Q: What does ωB97M-V/SMD//B3LYP-D4 give for the third activated complex of the reaction in which H3PO4 splits the silicon–oxygen bond of SiF3-OSiH3 (a cluster mimicking SiO2) in aqueous solution (6 further explicit waters, etchant at 1 mol/L, associative path; at this point: 3 H transfers)?
A: The WBI(Si–O_leaving) is 0.45, the IAO partial charge of the central Si is 1.93 e and the leaving O atom charge (IAO) is -0.90 e.

Task: estimate the ωB97M-V/SMD//B3LYP-D4 result for the first transition state in the aqueous cleavage of the Si-O bond of Si(CH3)3-OH (a cluster model of a low-k organosilicate) by water (helped by H3PO4) (3 further explicit waters, etchant at 1 mol/L, associative path; at this point: Si-O forms and H transfer).
Answer: WBI(Si–O_leaving) 0.45, IAO partial charge of the central Si 1.52 e, leaving O atom charge (IAO) -0.71 e and Si-O Wiberg bond order (forming bond) 0.20

Task: estimate the ωB97M-V/SMD//B3LYP-D4 result for the intermediate that forms when the F⁻ ion cleaves the Si–O bond of an aqueous Si(OH)2F-OSiH3 cluster representing SiO2 (2 further explicit waters, etchant at 1 mol/L, associative path; at this point: adduct).
Answer: WBI(Si–O_leaving) 0.67, IAO partial charge of the central Si 1.95 e and leaving O atom charge (IAO) -1.03 e

Q: What does ωB97M-V/SMD//B3LYP-D4 give for the second intermediate in the aqueous cleavage of the Si-O bond of Si(CF3)(OH)2-OSiH3 (a cluster model of a low-k film or a silane's monolayer) by HF with H3O⁺ (3 further explicit waters, etchant at 1 mol/L, its parts already together, associative path; at this point: adduct)?
A: The WBI(Si–O_leaving) is 0.41, the IAO partial charge of the central Si is 1.78 e, the leaving O atom charge (IAO) is -0.86 e and the Wiberg bond order (WBO) of the new silicon–fluorine bond is 0.52.

Task: estimate the ωB97M-V/SMD//B3LYP-D4 result for the second reaction intermediate for hydrolysing the Si–O bond of Si(OH)F2–OSiH3 (a cluster representing SiO2) under acid conditions with H3O⁺ in water (6 further explicit waters, etchant at 1 mol/L, associative path; at this point: adduct).
Answer: WBI(Si–O_leaving) 0.69, IAO partial charge of the central Si 1.95 e and leaving O atom charge (IAO) -1.02 e

Q: What does ωB97M-V/SMD//B3LYP-D4 give for the first transition state in the aqueous cleavage of the Si-O bond of Si(OSiH3)(CH3)2-OSiH3 (a cluster model of a low-k organosilicate) by OH⁻ with N(CH3)4⁺ (3 further explicit waters, etchant at 1 mol/L, its parts already together, associative path; at this point: Si-O forms)?
A: The WBI(Si–O_leaving) is 0.69, the IAO partial charge of the central Si is 1.66 e, the leaving O atom charge (IAO) is -1.00 e and the Si-O Wiberg bond order (forming bond) is 0.17.

Q: What does ωB97M-V/SMD//B3LYP-D4 give for the fourth intermediate in the aqueous cleavage of the Si-O bond of SiF3-OSiH3 (a cluster model of SiO2) by NH2OH (by its O) (3 further explicit waters, etchant at 1 mol/L, associative path; at this point: adduct)?
A: The WBI(Si–O_leaving) is 0.49, the IAO partial charge of the central Si is 1.92 e and the leaving O atom charge (IAO) is -0.96 e.

Q: What does ωB97M-V/SMD//B3LYP-D4 give for the intermediate in the aqueous cleavage of the Si-O bond of Si(CH3)(OH)2-OSiH3 (a cluster model of a low-k organosilicate) by H3PO4 (1 further explicit water, etchant at 1 mol/L, associative path; at this point: adduct)?
A: The WBI(Si–O_leaving) is 0.28, the IAO partial charge of the central Si is 1.79 e and the leaving O atom charge (IAO) is -0.85 e.

Task: estimate the ωB97M-V/SMD//B3LYP-D4 result for SiF3-OSi(OH)3 + H2O (aq), TS3 of Si-O cleavage, SiO2 cluster model (no further explicit waters, etchant at 1 mol/L, associative path; at this point: Si-O breaks).
Answer: WBI(Si–O_leaving) 0.22, IAO partial charge of the central Si 2.08 e and leaving O atom charge (IAO) -0.85 e

Q: What does ωB97M-V/SMD//B3LYP-D4 give for the second transition state in the aqueous cleavage of the Si-O bond of Si(CH2Cl)(CH3)2-OSiH3 (a cluster model of a silylated oxide or low-k film) by F⁻ (3 further explicit waters, etchant at 1 mol/L, associative path; at this point: Si-O breaks)?
A: The WBI(Si–O_leaving) is 0.18, the IAO partial charge of the central Si is 1.58 e and the leaving O atom charge (IAO) is -1.03 e.

Task: estimate the ωB97M-V/SMD//B3LYP-D4 result for the first intermediate in the aqueous cleavage of the Si-O bond of Si(OH)2-O in the ring Si(OH)2O(SiH2O)2 (a cluster model of strained SiO2) by H3PO4 with H3O⁺ (3 further explicit waters, etchant at 1 mol/L, its parts already together, associative path; at this point: adduct).
Answer: WBI(Si–O_leaving) 0.68, IAO partial charge of the central Si 1.86 e and leaving O atom charge (IAO) -1.01 e

Q: What does ωB97M-V/SMD//B3LYP-D4 give for the fourth transition state in the aqueous cleavage of the Si-O bond of SiF-O at a corner of the prism Si6O9, on the edge between its two triangles, whose other corners bear H (a cluster model of SiO2) by HF2⁻ (3 further explicit waters, etchant at 1 mol/L, associative path; at this point: Si-O breaks)?
A: The WBI(Si–O_leaving) is 0.04, the IAO partial charge of the central Si is 1.99 e and the leaving O atom charge (IAO) is -0.91 e.

Q: What does ωB97M-V/SMD//B3LYP-D4 give for transition state 1 in the aqueous-phase Si–O scission of the SiO2 model cluster Si(OSiH3)F2-OSiH3 by H3PO4 (4 further explicit waters, etchant at 1 mol/L, associative path; at this point: Si-O forms)?
A: The WBI(Si–O_leaving) is 0.77, the IAO partial charge of the central Si is 2.01 e, the leaving O atom charge (IAO) is -1.01 e and the Si-O Wiberg bond order (forming bond) is 0.20.

Task: estimate the ωB97M-V/SMD//B3LYP-D4 result for the first intermediate in the aqueous cleavage of the Si-O bond of Si-OH at a corner of the cube Si8O12, whose other corners bear H (a cluster model of SiO2) by water (3 further explicit waters, in pure water, associative path; at this point: adduct).
Answer: WBI(Si–O_leaving) 0.71, IAO partial charge of the central Si 1.89 e and leaving O atom charge (IAO) -0.87 e

Task: estimate the ωB97M-V/SMD//B3LYP-D4 result for aqueous Si(C(CH3)3)(CH3)2-OSiH3 (prior to attack on the bond marked by the dash).
Answer: WBI(Si–O_leaving) 0.71, IAO partial charge of the central Si 1.55 e, leaving O atom charge (IAO) -1.00 e, HOMO eigenvalue -9.351 eV and lowest virtual orbital energy εL (possibly a diffuse state) 0.947 eV

Task: estimate the ωB97M-V/SMD//B3LYP-D4 result for the third intermediate in the aqueous cleavage of the Si-O bond of SiF3-OSi(NH2)3 (a cluster model of silicon oxynitride) by H3PO4 (3 further explicit waters, etchant at 1 mol/L, associative path; at this point: adduct).
Answer: WBI(Si–O_leaving) 0.52, IAO partial charge of the central Si 1.92 e and leaving O atom charge (IAO) -1.00 e

Q: What does ωB97M-V/SMD//B3LYP-D4 give for the second transition state in the aqueous cleavage of the Si-O bond of Si(NH2)3-OSiH3 (a cluster model of silicon oxynitride) by HO2⁻ (keeping its O-O bond) (3 further explicit waters, etchant at 1 mol/L, associative path; at this point: H transfer)?
A: The WBI(Si–O_leaving) is 0.49, the IAO partial charge of the central Si is 1.74 e and the leaving O atom charge (IAO) is -1.02 e.

Q: What does ωB97M-V/SMD//B3LYP-D4 give for the first transition state in the aqueous cleavage of the Si-O bond of SiF3-OSiH3 (a cluster model of SiO2) by H3PO4 (4 further explicit waters, etchant at 1 mol/L, associative path; at this point: Si-O forms)?
A: The WBI(Si–O_leaving) is 0.77, the IAO partial charge of the central Si is 2.06 e, the leaving O atom charge (IAO) is -1.01 e and the Si-O Wiberg bond order (forming bond) is 0.22.

Q: What does ωB97M-V/SMD//B3LYP-D4 give for the third intermediate in the aqueous cleavage of the Si-O bond of SiF3-OAl(OH)3⁻ (a cluster model of a silicate of Al) by H3PO4 (3 further explicit waters, etchant at 1 mol/L, associative path; at this point: adduct)?
A: The WBI(Si–O_leaving) is 0.44, the IAO partial charge of the central Si is 1.96 e and the leaving O atom charge (IAO) is -0.85 e.

Q: What does ωB97M-V/SMD//B3LYP-D4 give for the second reaction intermediate for hydrolysing the Si–O bond of SiF3–OSiH3 (a cluster representing SiO2) under acid conditions with H3O⁺ in water (4 further explicit waters, etchant at 1 mol/L, associative path; at this point: adduct)?
A: The WBI(Si–O_leaving) is 0.44, the IAO partial charge of the central Si is 2.04 e and the leaving O atom charge (IAO) is -0.87 e.

Q: What does ωB97M-V/SMD//B3LYP-D4 give for the first intermediate in the aqueous cleavage of the Si-O bond of Si(NH2)(OH)2-OSiH3 (a cluster model of silicon oxynitride) by HO2⁻ (keeping its O-O bond) (3 further explicit waters, etchant at 1 mol/L, associative path; at this point: adduct)?
A: The WBI(Si–O_leaving) is 0.50, the IAO partial charge of the central Si is 1.81 e and the leaving O atom charge (IAO) is -1.02 e.

Q: What does ωB97M-V/SMD//B3LYP-D4 give for the first intermediate in the aqueous cleavage of the Si-O bond of Si(OH)3-OH by H3PO4 (1 further explicit water, etchant at 1 mol/L, associative path; at this point: adduct)?
A: The WBI(Si–O_leaving) is 0.62, the IAO partial charge of the central Si is 1.89 e and the leaving O atom charge (IAO) is -0.96 e.

Q: What does ωB97M-V/SMD//B3LYP-D4 give for the first transition state in the aqueous cleavage of the Si-O bond of Si(OH)3-OTi(OH)3 (a cluster model of a silicate of Ti) by HF with H3O⁺ (3 further explicit waters, etchant at 1 mol/L, its parts already together, associative path; at this point: Si-F forms and H transfer)?
A: The WBI(Si–O_leaving) is 0.67, the IAO partial charge of the central Si is 1.91 e, the leaving O atom charge (IAO) is -0.78 e and the Si-F Wiberg bond order (forming bond) is 0.21.

Task: estimate the ωB97M-V/SMD//B3LYP-D4 result for the intermediate in the aqueous cleavage of the Si-O bond of Si(C(CH3)3)(CH3)2-OSiH3 (a cluster model of a silylated oxide or low-k film) by OH⁻ (3 further explicit waters, etchant at 1 mol/L, associative path; at this point: adduct).
Answer: WBI(Si–O_leaving) 0.48, IAO partial charge of the central Si 1.48 e and leaving O atom charge (IAO) -1.04 e